First-principles data

Ga6P5Sb [Cm, no. 8], (010) surface, film 11.7 angstroms in thickness by hybrid DFT (HSE06) -> ionization energy 5.15 eV
cesium borohydride [F-43m, no. 216] by DFT (r2SCAN) -> volume 16.5 Å³ per atom
InAl4P2As3 [Cm] by DFT (r2SCAN) -> lattice constant a 13.29 Å, lattice constant b 4.018 Å, lattice constant c 9.826 Å
Ca2Sn2AsP [P4mm, no. 99], (110) surface, film 5.9 angstroms in thickness by BEEF-vdW (remark: doubtful: it includes the strain energy of another functional's geometry) -> surface energy 0.44 J/m²
Y2CrPt3Si4 [P-4m2, no. 115], neutral platinum-on-silicon antisite defect (site 1 of 3), 30-atom cell, μi = μi(pure element) by DFT (PBEsol) -> formation energy 1.22 eV
Ca5MgS6 [C2/m, no. 12], (010) surface, film 5.9 angstroms in thickness by TASK -> calculated smallest direct gap 3.099 eV
MoAlSb, (100) thin film, approximately 9 Å thick, with In on the outermost Al sites by DFT (r2SCAN) -> density of states within about 0.2 eV of the Fermi level 0.634 states/eV per atom
Ta4Ag7PdCu4 [I4mm, no. 107] by DFT (PBEsol) -> volume 15.3 Å³ per atom
Te2As2Se, neutral tellurium-on-selenium antisite defect in a sheet, 60-atom cell, μi = μi(pure element) by hybrid DFT (HSE06) (remark: doubtful: it includes the strain energy of another functional's geometry) -> formation energy 0.35 eV
Mg2Ir2Al [Immm, no. 71] by optPBE-vdW -> density of states within about 0.2 eV of the Fermi level 0.378 states/eV per atom
iron(II,III) oxide [I41/amd, no. 141] by TM -> density of states within about 0.4 eV of the Fermi level 0.692 states/eV per atom, spin polarisation near the Fermi level -46.97 %, largest spin moment on one atom 3.974 μB; vs lab value: Fe3O4 (Fd-3m): ordered moment = 3.6 μB (single crystal, for Fe, 298 K, B (octahedral) site, possibly 1.2% Ti, room temperature uncertain)
cubic WSnO4, indium substituting for tin, on 1 of 4 sublattice sites by DFT (r2SCAN) -> net spin moment of the cell 1 μB, largest spin moment on one atom 0.439 μB
In5Al3Sb8 [Cm], neutral In vacancy (site 4 of 5), 48-atom cell by hybrid DFT (HSE06) -> calculated gap between filled and empty levels 0.000 eV, largest spin moment on one atom 0.107 μB
Mn4AlGa3Ge4 [I4mm, no. 107] by hybrid DFT (HSE06) -> density of states within about 0.4 eV of the Fermi level 0.263 states/eV per atom, spin polarisation near the Fermi level -8.89 %, largest spin moment on one atom 3.979 μB
ScPd4Au5 [P-1], (001) surface, 12.1 Å film by DFT (r2SCAN) -> mean distance to the nearest neighbour 2.745 Å, distance between the film's outermost nuclei 10.93 Å, shortest distance between two atoms 2.607 Å
IrPtSn4 [P4/mmm, no. 123], (101) surface, film 14.8 angstroms in thickness by HSEsol -> calculated band gap 0.00 eV
BaInO3 [Pm-3m, no. 221], cadmium substituting for indium, on 1 of 7 sublattice sites by hybrid DFT (HSE06) -> density of states within about 0.4 eV of the Fermi level 0.518 states/eV per atom
indium tantalate [Pnc2, no. 30] by hybrid DFT (HSE06) -> lattice constant a 5.236 Å, lattice constant b 4.797 Å, lattice constant c 5.767 Å
In4GaPSb4 [Cm, no. 8], neutral missing indium atom (site 1 of 4), simulation box of 30 atoms by rev-vdW-DF2 -> calculated gap between filled and empty levels 0.000 eV
Cd3STe2 [P3m1, no. 156], neutral missing cadmium atom (site 5 of 6), simulation box of 48 atoms by DFT (PBEsol) -> calculated gap between filled and empty levels 0.000 eV
Ti3Pt5 [P4/mmm, no. 123], neutral missing platinum atom (next to 2 Pt and 8 Ti), 32-atom supercell, Pt-rich conditions by DFT (r2SCAN) -> formation energy 2.50 eV
K4OBr2 [I4/mmm], (100) surface, 10.2 Å film by PBEsol+D3 -> ionization energy 2.34 eV
Sc2NiAg [P4/mmm], (110) surface, 6.7 Å film by r2SCAN+rVV10 -> work function 3.51 eV
Al4Zr2C5 [R-3m, no. 166], mercury substituting for aluminum (site 1 of 2), 25% Hg doping by MS2 -> density of states within about 0.4 eV of the Fermi level 0.192 states/eV per atom